Computed values

At the r²SCAN level, MnTa6C3S6 in C2/m shows an elastic constant (C11) of 279 GPa, an elastic constant (C12) of 73.5 GPa, an elastic constant (C13) of 46.6 GPa, an elastic constant (C22) of 280 GPa, an elastic constant (C23) of 46.3 GPa and an elastic constant (C33) of 132 GPa.
At the r2SCAN+rVV10 level, Sn2Te3 in P-1 shows an elastic constant (C44) of 12.7 GPa, an elastic constant (C55) of 14.1 GPa, an elastic constant (C66) of 4.5 GPa, an elastic constant (C14) of 1.6 GPa, an elastic constant (C15) of -0.7 GPa and an elastic constant (C16) of 1.9 GPa.
According to r2SCAN+rVV10, Sn2GeSe3 in Immm has an elastic constant (C44) of 16.5 GPa, an elastic constant (C55) of 73.4 GPa and an elastic constant (C66) of 22.2 GPa.
At the r2SCAN+U level, FeGe(BO3)2 in P-1 shows an elastic constant (C44) of 53.1 GPa, an elastic constant (C55) of 50.1 GPa, an elastic constant (C66) of 123 GPa, an elastic constant (C14) of -29.3 GPa, an elastic constant (C15) of 7.1 GPa and an elastic constant (C16) of -10.9 GPa.
At the r2SCAN+U level, Zn2V3O8 in P1 shows an elastic constant (C45) of 2.0 GPa, an elastic constant (C46) of 7.1 GPa and an elastic constant (C56) of 25.9 GPa.
At the r²SCAN level, Y2ZnInAl in P21/m shows an elastic constant (C46) of 3.7 GPa.
According to r²SCAN, AgBi2InS5 in Cmc21 has an elastic constant (C11) of 96.0 GPa, an elastic constant (C12) of 33.5 GPa, an elastic constant (C13) of 23.0 GPa, an elastic constant (C22) of 47.9 GPa, an elastic constant (C23) of 25.2 GPa and an elastic constant (C33) of 58.2 GPa.
According to r²SCAN, Sr2MgGa2 in C2/m has an elastic constant (C11) of 36.6 GPa, an elastic constant (C12) of 29.5 GPa, an elastic constant (C13) of 24.6 GPa, an elastic constant (C22) of 66.1 GPa, an elastic constant (C23) of 14.1 GPa and an elastic constant (C33) of 68.1 GPa.